First-principles data

According to r2SCAN+D3(BJ)-ATM, a Ti atom occupying a Lu lattice site (TiLu) in CuLuO2 (P63/mmc) (1 out of 8) has a net spin moment of the cell of 1 μB.

According to DFT-r2SCAN, a B atom occupying a Si lattice site (BSi) in Zn3Si3WO12 (R3) (1 out of 6) has a net spin moment of the cell of 1 μB and a largest spin moment on one atom of 0.536 μB.

According to DFT-PBEsol, Ir substituting for Cu in stannite Cu2HgSiTe4 (I-42m) (1 in 8) (remark: doubtful) has a net spin moment of the cell of 0.203 μB and a largest spin moment on one atom of 0.061 μB.

According to DFT (LDA), a neutral vacant Al site (Va_Al) in Al12V (Im-3) (52 atoms/cell) (remark: doubtful) has a net spin moment of the cell of 0.000 μB.

At the optB86b-vdW level, a Cd atom occupying an In lattice site (CdIn) (next to 3 P and 1 Sb) in Al4In2P3Sb3 (P3m1) (1 out of 8) (remark: doubtful: the moment doesn't fit the electron count, so bands are partly filled on this k-mesh) shows a net spin moment of the cell of 0.557 μB and a largest spin moment on one atom of 0.053 μB.

At the DFT-r2SCAN level, a Sb atom occupying a Se lattice site (SbSe) (site 7 of 7) in Zn4Cd4Se7Te (P3m1) (4.76% Sb doping) (remark: doubtful) shows a net spin moment of the cell of 0.133 μB and a largest spin moment on one atom of 0.030 μB.

According to DFT-PBEsol, a Ga atom occupying a Sn lattice site (GaSn) in SnMgP2O8 (C2/m) (1 out of 4) has a net spin moment of the cell of 0.947 μB and a largest spin moment on one atom of 0.078 μB.

According to HISS, a Ge atom occupying an Al lattice site (GeAl) (next to 3 P and 1 Sb) in Al5PAsSb3 (R3m) (1 out of 20) (remark: doubtful) has a net spin moment of the cell of 0.500 μB and a largest spin moment on one atom of 0.072 μB.